Calculated properties

HISS gives the (10-10) surface of YCuIn [P-62m] (19.3 Å film) a work function Φ of 3.4 eV. MACE-MPA-0 (machine-learned potential) predicts that vanadium at the tin position (next to 2 S and 4 Te) in TiSn3S4Te4 [No. 5] (substitution level 1/6) has a ΔE_sub of -0.9 eV. HISS+SOC predicts that an intermetallic Ca2LaCu(110) slab [No. 99] (10.2 Å thick layer) has a theoretical E_gap of 0.0 eV. HSE12s gives manganese at the copper position in Cu2CdGeTe4 [No. 121] (substitution level 1/8) (remark: doubtful: the moment doesn't fit the electron count, so bands are partly filled on this k-mesh) a theoretical largest eigenvalue gap in the neighborhood of the Fermi level of 0.587 eV, a theoretical E_gap (HOMO-LUMO) of 0.000 eV, a total spin magnetic moment of the cell of 4.751 Bohr magnetons and a largest atomic spin magnetic moment of 4.535 Bohr magnetons. DFT-PBEsol predicts that europium at the potassium position in rhombohedral perovskite KNbO3 (substitution level 1/9) has a unit-cell parameter a of 5.639 angstrom, a c of 6.905 angstrom, an average of the 12 shortest interatomic distances from the doping site of 2.747 angstrom and a ΔV/V (per-atom volumes) of -1.282 %. PET-OMat-S (machine-learned potential) gives Pb2Sn2SeTe2S [No. 6] an E_f of -0.4 eV per atom. DFT-r2SCAN predicts that the rubidium rhodium oxide Rb4RhO4 [No. 12] (remark: doubtful) has an electron effective mass m* of 3.78 m0. DFT-HSE06 gives the (110) facet of strontium iron zirconium oxide SrFe2ZrO6 [No. 31] (8.8 Å thick layer) (remark: not the ground state; doubtful: the cells may be in different spin or electronic states, so their differences needn't come from the stated change) a theoretical E_gap of 1.7 eV. r2SCAN+rVV10 predicts that Mn2Co3PtNi2 [Cmmm] has a DOS within ~0.4 eV of EF of 0.689 states/eV per atom, a degree of spin polarisation around EF of -50.04 % and a largest atomic spin magnetic moment of 3.697 Bohr magnetons. DFT-HSE06 gives bismuth at the germanium position in rubidium cadmium germanide Rb2CdGe [No. 63] (substitution level 1/8) (remark: doubtful) a ΔE_sub of -0.7 eV. r2SCAN+SOC predicts that the (001) facet of scandium bismuth telluride Sc3BiTe2 [No. 71] (18.6 Å thick layer) has a theoretical E_gap of 0.0 eV. PBEsol+D3 predicts that selenium at the antimony position (site 2 of 4) in GaAl2PSb2 [No. 1] (substitution level 1/8) (remark: doubtful: it includes the strain energy of another functional's geometry) has a ΔE_sub of -0.6 eV. DFT-r2SCAN predicts that the scandium gallium aluminum nitride Sc3GaAl2N6 [No. 164] has a unit-cell parameter a of 3.067 angstrom and a c of 14.81 angstrom. r2SCAN+rVV10 predicts that a neutral hafnium antisite on the chromium site (site 1 of 3) in CrHfCN [No. 156] (simulation box of 48 atoms) has a DOS within ~0.4 eV of EF of 0.180 states/eV per atom, a degree of spin polarisation around EF of 25.29 %, a total spin magnetic moment of the cell of 29.79 Bohr magnetons and a largest atomic spin magnetic moment of 2.549 Bohr magnetons. DFT-r2SCAN predicts that a HfTi3C2As2(11-20) slab [No. 156] (8.0 Å thick layer) has a surface energy σ of 2.0 J/m². r2SCAN+D3(BJ) gives TeP2O6ClF [P3] an E_f of -1.9 eV per atom.